Calculated properties

Compound & Space group & Case & Functional & Remark & Result \\
\hline
diamond cubic Si & - & pair made of a Co interstitial defect and Sn at a substitutional site (Co(i)–Sn(Si)), charge +1, spin 1, about C2v symmetry, nucleus: Si with 4 Si at 2.35 to 2.39 Å and 1 Co at 2.76 Å, 2.76 Å from the atom with the most spin, mean of 4 alike & r2SCAN on HSE06 geometries & the isotropic part lacks core polarization & ²⁹Si a_iso -7.44 MHz; anisotropic ²⁹Si hyperfine constant b (A∥ = a + 2b) -1.23 MHz \\
the gas-phase ligand exchange CoCp2 + Al(CH3)3 → Co(CH3)Cp + Al(CH3)2Cp & - & - & PW6B95-D3(BJ)//ωB97X-D3(BJ) & not checked against measurements; spin-contaminated & H(TS) − H(separated reactants) at 298 K, doublet path, step 1 of 2 57.2 kJ mol⁻¹ \\
interstitial Y atom in organosilicate glass (SiCOH) with one methyl per three Si atoms & - & q = +1 e, Fermi level in mid-gap, arithmetic mean over the global-minimum sites of the cells & DD-PBE0 on r2SCAN geometries & not checked against measurements; the glass is a bond-switching model & insertion energy relative to an isolated Y atom -5.23 eV \\
Al(CH3)3I(ads) → Al(CH3)3(ads) + I(ads) on Al/Cu-terminated η2-CuAl(001) in the b < c < a axis setting & - & - & rev-vdW-DF2 & this method puts whole depositions too far uphill & reaction energy at infinite separation of the adsorbed species -0.44 eV \\
amorphous InGaZnO_x (In/Ga/Zn molar ratio 5/1/6) & - & O atom (bonded to 3 In; 3.77 Å from the defect) at interstitial H (charge +1; as a hydroxyl; nearest metals Ga at 2.4 Å, In at 2.6 Å, Zn at 2.9 Å, In at 3.1 Å and In at 3.2 Å) & r2SCAN & such values missed their lab check; a learned potential made the glass & ¹⁷O quadrupolar coupling constant C_Q 5.41 MHz; η (EFG) 0.12 \\
MgZnO2 (Pmc2₁) with 6.25% Al substitution for Mg (1.3×10²¹ cm⁻³) & - & ordered alloy, periodic dopants in charge state q = 0, undoped lattice parameters from r2SCAN, w/o SOC & LAK on r2SCAN geometries & the same calculation in HSE06 missed its lab check & calculated energy gap change of the dopant-free host with an equal number of excess electrons in a homogeneous neutralizing background -0.011 eV; blue shift of the absorption edge of the undoped host at the same electron concentration in jellium 1.085 eV; conductivity effective mass of the undoped host with an equal electron concentration in jellium 0.504 mₑ; Drude plasma frequency of the pristine host with the same electron concentration and a uniform compensating background 1.90 eV \\
ZnGaInO4 & P2/m, #10 & pair made of a Zn-on-Ga antisite defect and a Ga-on-Zn antisite defect (Zn(Ga)–Ga(Zn)), cation-ordered structure, total magnetic moment 1 μB for q = +1 and 0 μB for q = 0, metastable configuration at q = 0 & HISS & - & offset ΔQ of the potential energy curve minima for charge states +1 and 0 3.12 amu^½ Å; maximum ionic displacement between the +1 and 0 charge states 0.17 Å \\
In-Ga-O in the amorphous phase (In:Ga at. ratio 1:5) & - & O atom (bonded to 3 Ga; 3.20 Å from the defect) at an O vacancy (charge +2; the missing O was bonded to 1 In and 2 Ga; nearest metals Ga at 2.2 Å, In at 2.3 Å, Ga at 2.7 Å, Ga at 2.9 Å and Ga at 3.3 Å) & LAK on r2SCAN geometries & such values missed their lab check; a learned potential made the glass & ¹⁷O quadrupolar coupling constant C_Q 5.24 MHz \\
ordered Hf0.5Zr0.5O2 & Pc, #7 & pair made of a missing O atom and substitutional Si on the Hf site (v(O)–Si(Hf)), polar o-phase, alternating Hf/Zr (001) layers, q = +2, 3-coordinate O site, defect point group C1 & r2SCAN & - & mean Si–O distance (defect Si to 4 O neighbours) 1.682 Å; net spin magnetic moment 0 μB \\
amorphous SiO2 slab terminated with OH at an areal density of 4.1 nm⁻² & - & etch step (*O)SiF3 + HCl(g) + NH3(g) → *OH + NH3(g) + SiClF3(g) (HCl breaking the last Si-O back bond, with NH3 as the proton's relay; once the site has reacted with 2 HF), initial d(Si-F) = 1.56, 1.57, 1.57 Å and d(Si-O) = 1.60 Å at the reacting Si, 1.60 Å bond broken, cell area 1.45 nm² & r2SCAN+rVV10 & not checked against measurements; a proton is already shared or passed in the adsorbed state; one patch of a glass that a learned potential made; one site of one small amorphous model; the surface is metastable, as it has a lower form & energy of co-adsorption of both molecules prior to reaction (exothermic negative) -1.84 eV \\
amorphous-phase Hf2Si2O5N2 & - & reaction Hf-N + H2 → Hf-H + H-N of one molecule with one Hf-N bond, at one 2.01 Å bond picked for a low transition state, with the attacked Hf bonded to 3 O and 2 N, and the leaving N to 4 Hf at angles of 96°, 103° and 151° to the bond, at the transition state & r2SCAN+rVV10 & a learned potential made the glass; the attacked bond doesn't fully break & QTAIM charge of the attacked Hf center 2.44 e; Bader effective charge of the departing N atom -1.65 e; atoms-in-molecules (AIM) net charge of the molecule's attacking hydrogen -0.39 e; QTAIM charge of the transferred H atom 0.25 e \\
the reaction Cu(dmap)2* → Cu(dmap)* + dmap* on Al-terminated θ-CuAl2(001) precovered with 10.9 O per nm² & - & 1.83 nm² cell, dmap: 1-dimethylamino-2-propoxide & harmonic transition-state theory on r2SCAN+rVV10//rev-vdW-DF2 & the same calculation in rev-vdW-DF2 missed its lab check on clean surfaces' barriers; the surface itself rearranges; the layer rearranges into a lower form than its reference; the layer has a lower arrangement that the search missed; the layer rearranges into a higher form than its reference, and a lower one may exist & base-10 logarithm of the per-site reverse rate constant in s⁻¹ at 300 °C and unit coverages -15.5 \\
cubic ZnSe & - & substitutional H on the Se site (H(Se)), charge state +1, H relaxed off-center & r2SCAN & - & on-site IFC of H (softest axis) 1.4 eV/Å²; on-site IFC of H (intermediate axis) 2.2 eV/Å²; H self-force constant along the stiffest principal axis 5.1 eV/Å² \\
gaseous GeEt2 & - & name: diethylgermanium & binary-encounter-Bethe (BEB) theory on G0W0 levels//ωB97X-D3(BJ) & not checked against measurements & electron energy E_max at peak ionization cross section 66 eV \\
the gas-phase dissociative electron attachment e⁻ + Mg(SiMe3)Cl → MgCl + SiMe3⁻ & - & - & ωB97M-V//ωB97X-D3(BJ) & not checked against measurements & Eth (thermochemical, 0 K) 1.61 eV \\
amorphous InGaZnO_x (In/Ga/Zn molar ratio 2/1/3) & - & O atom (neighbours Zn at 1.93 Å (which has 4 O), Zn at 1.95 Å (4 O), Zn at 2.00 Å (4 O), In at 2.22 Å (5 O)), undefected host, quenched structure no. 5 & HSE06 ΔSCF on r2SCAN geometries & not checked against measurements; a learned potential made the glass & O 1s core-level binding energy shift relative to the O average in the defect-free film -0.28 eV \\
clean Cu(100) surface & - & C atom (bonded to 3 H and Si; one of 2 alike) of intact adsorbed SiMe2(NMe2)2, θ = 0.99 nm⁻² & RPBE ΔSCF on r2SCAN+rVV10 geometries & its lab check passed, but had no case like this; the hole is probably overscreened in this small cell & BE(C 1s) relative to the Fermi edge with single-line experimental calibration 284.86 eV \\
ZnEt2 adsorbed on fluorinated monoclinic ZrO2(001), with 7.5 bridging F per nm² & - & adsorbed as the whole molecule, 0.93 per square nanometre & rev-vdW-DF2//r2SCAN+rVV10 & not checked against measurements & E_ads (negative for stable adsorption) -0.84 eV \\
bare m-HfO2(-111) surface with HCl added (10.7 per nm²) & - & recoil ejection of HCl from the surface, centre-of-mass kick of HCl away from the surface along its normal, not covalently bonded, Cl lying 2.95 Å below the highest atom, 1.31 nm² cell, 0 K & r2SCAN+rVV10 on r2SCAN geometries & not checked against measurements & ΔE for removal of neutral HCl to infinity (all atoms frozen) 0.57 eV \\
P-4m2 InAlP2 doped with 1.4×10²¹ cm⁻³ Be (12.5% of the In sites) & - & ordered alloy, periodic dopants in charge state q = 0, undoped lattice parameters from r2SCAN, w/o SOC & TASK on r2SCAN geometries & not checked against measurements & Fermi velocity relative to that of the undoped band, corrected for supercell zone folding 1.01; band-unfolding weight on the Fermi surface 96 %; projection of the band onto Be atoms at the Fermi surface 1.3 %; pre-doping band weight on the replaced atom at EF 2.1 % \\
first intermediate in the aqueous cleavage of the Si-O bond of Si(C6H5)(OH)2-OSiH3 (a cluster model of a low-k film or a silane's monolayer) by H3PO4 & - & 3 further explicit waters, etchant at 1 mol/L, associative path; at this point: adduct & ωB97M-V/SMD//B3LYP-D4 & - & Wiberg bond index of the Si–O bond to the leaving group 0.58; intrinsic atomic orbital (IAO) charge on the Si center 1.78 e; leaving O atom charge (IAO) -1.04 e \\
Mo & Im-3m, #229 & periodically ordered alloy containing 1 Rh_Mo per 16 Mo lattice sites, uncharged Mo15Rh ordered cell, symmetry Pm-3m, pulled along [100] under uniaxial stress & RPBE & not checked against measurements; earlier instabilities weren't tested & ideal tensile strength (ITS, first local maximum in true stress) 21.3 GPa; engineering tensile strain at peak stress 11.2 %; ideal tensile strength change (σ_alloy − σ_host)/σ_host -22.3 % \\
anatase TiO2 & - & pair made of a H interstitial defect and substitutional Mg on the Ti site (H(i)–Mg(Ti)), charge 0, spin 1/2, about Cs symmetry, nucleus: Mg with 6 O at 2.04 to 2.18 Å, part of the defect, 2.18 Å from the atom with the most spin & DD-PBE0 on HSE06 geometries & this charge is never the stable one & ²⁵Mg quadrupolar coupling constant CQ 4.66 MHz; Voronoi atomic spin population ρ -0.001 electrons \\
TiSi2 & Fddd, #70 & random substitution of titanium by magnesium, 6.2 defects per 100 lattice sites, i.e. 19% of the Ti sublattice & PBEsol & - & electronic density of states at the Fermi energy, N(EF) 0.39 states/(eV atom) \\
N on Si's site with added H near the interface of pseudomorphic Si0.75Ge0.25 on Si(001) & - & 7.9 Å from interface 1 on the Si0.75Ge0.25 side & HISS & one site in one model; the passivant doesn't stay bonded at the defect; not checked against measurements & binding energy of H relative to a free H atom (positive if bound), charge state 0 before and after binding 2.76 eV; hydrogen binding energy referenced to the free atom (Fermi energy at the Si0.75Ge0.25 valence-band maximum, positive if favourable) 2.57 eV; H binding energy Eb (free-atom reference, positive if bound, EF at Si0.75Ge0.25 midgap) 2.76 eV; hydrogen binding energy referenced to the isolated atom in the n-type limit (Fermi energy at the CBM of Si0.75Ge0.25, positive if favorable) 2.43 eV \\
O-substituted wurtzite Al0.75Sc0.25N (anion-site fraction 6.25%) with compensating cation vacancies (cation-site fraction 2.08%) & - & biaxially strained (+1%) (0001) film, single Al35Sc12N45O3 SQS, coherent polarization reversal through the layered hexagonal phase & r2SCAN & not checked against measurements & polarization switching barrier 229.4 meV per formula unit; ΔE(reversed − initial), same dopant site occupancy 10.3 meV per formula unit \\
AlTi & P4/mmm, #123 & L1₀, (111)[1-10] shear, other stresses relaxed & r2SCAN & run without spin, though a magnetic state lies lower at the highest stress & change in volume when sheared to 21% strain 0.5 %; change in volume when sheared to 22.8% strain 0.6 %; change in volume when sheared to 24.5% strain 0.7 % \\
outdiffusion of atomic oxygen at the cobalt/silicon-terminated CoSi(100) surface & - & 10.3 at./nm² of adsorbed O (8 per simulation cell), weakest-bound atom migrating from the deeper (2.15–4.3 Å) to the shallower (≤ 2.15 Å) subsurface region, most stable site in each, others as surface spectators & BEEF-vdW on rescaled rev-vdW-DF2 geometries & not checked against measurements; not the effective barrier, as the route passes a lower minimum that would trap the atom & transition-state energy relative to the initial state, excluding zero-point energy 0.85 eV \\
wurtzite AlN & P63mc & C on N's site next to Hf on Al's site, charge +1, spin 1/2, about C3v symmetry, nucleus: Hf with 3 N at 2.02 to 2.03 Å and 1 C at 2.09 Å, part of the defect, 2.09 Å from the atom with the most spin & HSE06 & - & Voronoi atomic spin population ρ 0.129 electrons; l = 0 projected spin population in the atom's PAW sphere 0.009 electrons; spin-up minus spin-down p occupation in the atom's PAW sphere 0.013 electrons; d-orbital spin population in the atom's PAW sphere 0.114 electrons \\
clean Pt(111) surface & - & Si atom (in Cl3Si; bonded to 3 Cl, and to Pt of the surface) of reacted SiHCl3 (split into Cl3Si (on Pt) and H (on Pt)), θ = 0.94 nm⁻² & RPBE ΔSCF on r2SCAN+rVV10 geometries & its lab check passed, but had no case like this; other products may be lower & BE(Si 2p3/2) relative to the Fermi edge with single-line experimental calibration 101.36 eV \\
gas-phase dissociation ScEt2(OH) → ScEt(OH) + C2H5 & - & - & B2GP-PLYP-D3(BJ)//ωB97X-D3(BJ) & not checked against measurements & bond dissociation energy at 0 K 2.78 eV \\
amorphous solid Ru48Si12N40 & - & generated by melt quenching & LDA on PBEsol geometries & some light atoms bonded to each other; not fully relaxed; a learned potential made the glass & D(EF) 0.57 states/(eV atom) \\